DFT results

RuPt2NiAl4 (I4/mmm), Ag substituting for Ni, 1 in 4
functional: HSE06
density of states within about 0.4 eV of the Fermi level: 0.244 states/eV per atom

AlIn3AsSb3 (No. 156), cadmium substituting for aluminum, 1 in 4
functional: r²SCAN
density of states within about 0.4 eV of the Fermi level: 0.169 states/eV per atom